{"compound": "As2Sn2O7", "space_group": "Fd-3m", "method": "r²SCAN", "volume per atom [Å³ per atom]": 12.2}
{"compound": "HfWTi2Si4", "space_group": "Pm", "method": "PBEsol", "average DOS within approximately ±0.2 eV of the Fermi level [states/eV per atom]": 0.558}